According to DFT (PBEsol), LuGaPAs (space group Pmm2) has a volume of 25 Å³/atom.
According to DFT (PBEsol), Co5Pd3 (space group C2/m) (-3% uniaxial strain along [010]) has a volume of 12 Å³/atom.